First-principles data

r²SCAN+rVV10 run on Cd8Hg3OsTe12 in P1, No. 1 finished: crystal density = 6.58 g cm⁻³, energy above the convex hull of competing phases = 146 meV/atom, atomization energy per atom = 2.39 eV/atom
r²SCAN+rVV10 run on PrS2Tl in R-3m, No. 166 finished: incompressibility = 48 GPa
hybrid DFT (HSE06) run on Ag7AuAl8O16 in P-6m2, carriers: electrons finished: HSE06 conduction-band effective mass in the light-mass direction = 0.30 m_0, largest principal electron effective mass (HSE06) = 1.36 m_0, assured electron density-of-states effective mass (HSE06) = 0.79 m_0, HSE06 Fermi surface complexity factor for electrons = 1.5, assured Nv*K* for electrons (HSE06) = 1.5, minimum vertical separation between the two lowest conduction bands near the CBM (HSE06) = 0.77 eV
DFT (r2SCAN) run on Ca2GdO3 in P-3m1, interstitial S (remark: with one O atom pushed out of its site) finished: change in cell volume induced by one extra sulfur atom = 36.2 Å3
r²SCAN+rVV10 run on Mg2ZnSeS2 in Cmc21 finished: cell volume per atom = 22.5 Å^3/atom
hybrid DFT (HSE06) run on TiSiO4 in F-43m, neutral O vacancy, O-rich finished: energy of formation = 5.63 eV
r²SCAN+rVV10 run on Ba2Cl7Tm in P21/c, No. 14 finished: G-modulus = 17 GPa, modulus of elasticity = 43 GPa
hybrid DFT (HSE06) run on BaGe2O5 in Cmce finished: net spin moment = 0.00 μ_B/atom